Calculated properties

DFT-PBEsol run on V6CrRu in P4/mmm finished: volume per atom = 12.6 Å³ per atom
N12 run on Fe8Al2Si in C2/m, (100) surface, 15.0 Å film (remark: doubtful: it includes the strain energy of another functional's geometry) finished: E_surf = 2.84 J/m^2
PET-OMAD-S (machine-learned potential) run on Ag2HgGeS2Te2 in Fmm2, neutral Ge vacancy, 32-atom cell, from the pure elements finished: formation enthalpy = 2.00 eV
DFT-PBEsol run on In3Au3PdSn2 in P3m1, Cd_Sn center (10-fold site), 1 in 8 finished: near-Fermi-level density of states (DOS, window half-width ≈ 0.4 eV) = 0.338 states/eV per atom
DFT-PBEsol run on Ag2CdSiSSe3 in Cm, (010) surface, 8.2 Å film finished: E_surf = 0.39 J/m^2
HSE12s run on Mg2LaY2 in Cmcm, (001)-oriented surface, 8.2 Å film finished: work function Φ = 3.36 eV
PET-OMat-S (machine-learned potential) run on Co2Pd2Ni5 in C2/m finished: bulk modulus B = 181 GPa
r2SCAN+D3(BJ) run on Zn8BS9 in Cm, middle pair finished: pair binding energy (negative = bound) = -0.296 eV
SG4 run on V5S4 in I4/m, Sb_V center (12-fold site), 1 in 15 (remark: doubtful: it includes the strain energy of another functional's geometry) finished: ΔE_sub = 4.15 eV
r2SCAN+D3(BJ)-ATM run on KAuCdS2 in P2/c, As_S center, 1 in 12 finished: total spin magnetic moment of the cell = 1 Bohr magnetons, maximum spin magnetic moment on a single atom = 0.308 Bohr magnetons
DFT-r2SCAN run on CoNi5Al9 in R3 finished: volume per atom = 13.5 Å³ per atom
DFT-PBEsol run on BaCaCu2Si2 in P-3m1 finished: near-Fermi-level density of states (DOS, window half-width ≈ 0.4 eV) = 0.606 states/eV per atom
BEEF-vdW run on CaMn2SnO6 in R3, Co_Mn center (site 2 of 2), 1 in 8 finished: total spin magnetic moment of the cell = 30 Bohr magnetons, maximum spin magnetic moment on a single atom = 4.364 Bohr magnetons
DFT-HSE06 run on Zr4GaSi, slab cut parallel to the (101) plane, about 8 Å thick (on the ordered crystal's own axes), with Sn for the outermost Ga finished: near-Fermi-level density of states (DOS, window half-width ≈ 0.2 eV) = 0.590 states/eV per atom
DFT-HSE06 run on Sr4In3AuN4 in I4mm (remark: doubtful: it includes the strain energy of another functional's geometry) finished: formation energy from the elements = -0.38 eV per atom
DFT-HSE06 run on TaMn4Al3 in P4/mmm finished: computed band gap = 0.00 eV